Calculated properties

Formula	Symmetry	System	Method	Result
orthorhombic manganese germanium nitride	-	Sb at the Ge position, 1 in 8	SOGGA11	cell spin magnetic moment 0.967 Bohr magnetons; maximum spin magnetic moment on a single atom 4.078 Bohr magnetons
(11$\bar{2}$0)-oriented SrPdF$_6$ surface	R$\bar{3}$m, no. 166	3.6 Å film	DFT-HSE06	average nearest-neighbour interatomic distance 1.983 angstrom; film thickness (nucleus to nucleus) 2.566 angstrom; minimum interatomic distance 1.907 angstrom
Fe$_{15}$Si	Pm$\bar{3}$m, no. 221	neutral antisite Si on the Fe sublattice (site 1 of 4), 32-atom cell	r2SCAN+rVV10	electronic density of states near the Fermi level (within about 0.4 eV) 0.522 states/eV per atom; DOS spin polarization near E$_F$ -30.70 %; cell spin magnetic moment 74.27 Bohr magnetons; maximum spin magnetic moment on a single atom 2.771 Bohr magnetons
YFe$_2$GeP	I4mm, no. 107	-	DFT-PBEsol	electronic density of states near the Fermi level (within about 0.2 eV) 0.617 states/eV per atom; modulus of rigidity (Hill average) 100.1 GPa; polycrystalline Young's modulus (Hill) 247.9 GPa; elastic modulus C$_{11}$ 295.7 GPa; elastic modulus C$_{12}$ 103.6 GPa; elastic modulus C$_{13}$ 99.72 GPa